DFT results

[r2SCAN+rVV10] Rb4Te3S3(100) surface (space group #1) (remark: perhaps lowered by a distortion): surface energy = 0.4 J/m2
[HSE06] BeSiP2 (space group #115): theoretical band gap = 1.7 eV
[HSE06 with spin-orbit coupling where it matters, at 300 K] MoAs2Te2 (space group #156): density-of-states mass of the holes in HSE06 = 1.53 mₑ
[HSE06] LiBeSb (space group R3m): theoretical band gap = 1.5 eV
[r2SCAN] BaSr2Al2Ge2 (space group Immm): bulk modulus = 43 GPa
[r2SCAN+rVV10] Li3CoTa2O8(001) surface (space group #12), nonmagnetic calculation (remark: may be polar): surface energy = 0.8 J/m2
[HSE06+D3] LiBe5NOF12 (space group #1): formation energy = -2.9 eV/atom
[r2SCAN+rVV10] Mg2SnS4 (space group #10): density = 3.50 g/cm³, energy above competing phases = 55 meV/atom, cohesive energy = 3.90 eV/atom; vs observed: Mg2SnS4 (orthorhombic, Pnma): density = 3.237 g/cm³ (single crystal, calculated from X-ray cell)